Calculated properties

Within PBEsol on HSE06 geometries, an interstitial Ti atom (Ti_i) in gallium mononitride (GaN) (charge +2, spin 1, about C3v symmetry, nucleus: Ga with 4 N at 1.94 to 1.98 Å, 3.79 Å from the atom with the most spin, mean of 3 alike) is found to have a ⁶⁹Ga quadrupolar coupling constant CQ of 8.82 MHz and a net spin within the atom's Voronoi cell of 0.006 electrons.
The O–H complex (O_i–H_i) in indium gallium zinc oxide (InGaZnO4) in P2/m, No. 10 (Ga and Zn ordered in rows, charge 0, spin 1/2, about C1 symmetry, nucleus: Ga with 4 O at 1.82 to 1.86 Å, 1.82 Å from the atom with the most spin) was studied in r2SCAN on HSE06 geometries (remark: this charge is never the stable one), where its ⁶⁹Ga quadrupolar coupling constant CQ equals -14.2 MHz and its net spin within the atom's Voronoi cell equals -0.005 electrons.
Within r2SCAN on HSE06 geometries, the H–vacancy complex (H_i–V_Ga) in β-gallium sesquioxide (charge -1, spin 1/2, on the Ga site with 4 O at a mean 1.84 Å, about Cs symmetry, nucleus: Ga with 4 O at 1.82 to 1.86 Å, 4.27 Å from the atom with the most spin) is found to have a ⁶⁹Ga quadrupolar coupling constant CQ of 15.3 MHz and a net spin within the atom's Voronoi cell of 0.000 electrons.